DFT results

We ran PBEsol on MgLu3O [Pmmm] and found that its volume is 21 Å3/atom. When HfZrAg [I4mm] is calculated with r2SCAN, the formation energy from the elements is -0.1 eV atom⁻¹. When GaN (uniaxial strain ε = -1.2% along [1-100]) is calculated with PBEsol+D3, the energy difference ΔE with respect to the unstrained lattice is 1.367 meV per atom and the uniaxial stress (tension positive) is -3.263 GPa. When ZrMoSe3Te [P3m1] is calculated with rVV10, the near-Fermi-level density of states (DOS, window half-width ≈ 0.2 eV) is 0.300 states/eV per atom, the modulus of rigidity (Hill average) is 26.01 GPa, the E_VRH is 63.75 GPa, the elastic stiffness c11 is 104.7 GPa, the elastic stiffness c12 is 19.57 GPa and the elastic stiffness c13 is 17.14 GPa. We ran SCAN+rVV10 on BeMg3Te4 [Cm] (uniaxial strain ε = -0.5% along [010]) and found that its energy difference ΔE with respect to the unstrained lattice is 0.117 meV per atom and its uniaxial stress (tension positive) is -0.238 GPa. We ran PBEsol on orthorhombic NiGe [Pnma] (-3% uniaxial strain along [010]) (remark: doubtful) and found that its energy difference ΔE with respect to the unstrained lattice is 2.372 meV per atom. When BaPtZnIn [R3m] (uniaxial strain ε = -0.75% along [0001]) is calculated with r²SCAN+SOC, the near-Fermi-level density of states (DOS, window half-width ≈ 0.2 eV) is 0.435 states/eV per atom, the mean magnitude of the group velocity on the Fermi surface is 5.054 10⁵ m/s, the energy difference ΔE with respect to the unstrained lattice is 0.309 meV per atom and the uniaxial stress (tension positive) is -0.445 GPa. We ran AM05+SOC on ZrVSe3Te [P3m1] and found that its near-Fermi-level density of states (DOS, window half-width ≈ 0.2 eV) is 0.482 states/eV per atom, its largest single-site spin moment (m_max) is 1.250 μ_B and its maximum on-site orbital magnetic moment (absolute value) is 0.015 μ_B.